DFT results

## WZ AsGa, shear strain of +2.25% between the [11-20] and [1-100] directions
GFN1-xTB (tight binding) results
energy relative to the unstrained cell: 1.135 meV/atom
shear stress: 0.680 GPa

## R8 Si in R-3, no. 148, uniaxial [0001] strain of +0.5%
PET-OMAD-S (machine-learned potential) results
energy relative to the unstrained cell: 0.229 meV/atom
uniaxial stress, positive in tension: 0.822 GPa

## Zr4TaC5 in I4/mmm, +1.6% uniaxial strain along [100], other dimensions held
SevenNet-0 (machine-learned potential) results
energy relative to the unstrained cell: 4.345 meV/atom
uniaxial stress, positive in tension: 6.759 GPa

## InN4ScY2 in C2/m, no. 12, biaxially strained by +2% in the (100) plane
GGA-PBE results
energy relative to the unstrained cell: 11.82 meV/atom
mean in-plane stress, positive in tension: 6.946 GPa

## I2K2Na2O in I4/mmm, no. 139, shear strain of +1.8% between the [100] and [001] directions
SevenNet-l3i5 (machine-learned potential) results
energy relative to the unstrained cell: 0.173 meV/atom
shear stress: 0.097 GPa

## N8Si5Zr in Pm, no. 6, biaxially strained by -2.4% in the (100) plane, cell otherwise fixed
CHGNet 0.3.0 (machine-learned potential) results
energy relative to the unstrained cell: 14.96 meV/atom
mean in-plane stress, positive in tension: -8.748 GPa

## AlInO3 in R3c, -4.5% uniaxial strain along [11-20], other dimensions held
DFT-LDA results
energy relative to the unstrained cell: 26.75 meV/atom
uniaxial stress, positive in tension: -19.85 GPa

## HgSSeZn in R3m, no. 160, uniaxial [0001] strain of -3.6%
DFT-LDA results
energy relative to the unstrained cell: 6.745 meV/atom
uniaxial stress, positive in tension: -2.512 GPa

## AgInTe2 in P-4m2, no. 115, shear strain of +3.6% between the [001] and [110] directions
GGA-PBE results
energy relative to the unstrained cell: 2.520 meV/atom
shear stress: 0.681 GPa

## MgCd2ZnO4 in P3m1, -4.5% biaxial strain in the (0001) plane, other dimensions held
MACE-MPA-0+D3(BJ) (machine-learned potential) results
energy relative to the unstrained cell: 41.59 meV/atom
mean in-plane stress, positive in tension: -11.61 GPa

## CuInPI in I212121, +4.5% shear strain between [010] and [001]
GGA-PBE results
energy relative to the unstrained cell: 2.520 meV/atom
shear stress: 0.633 GPa

## ordered GeS0.5Te0.5 in Cm, no. 8, biaxially strained by -2% in the (001) plane
SevenNet-0 (machine-learned potential) results
energy relative to the unstrained cell: 1.534 meV/atom
mean in-plane stress, positive in tension: -0.436 GPa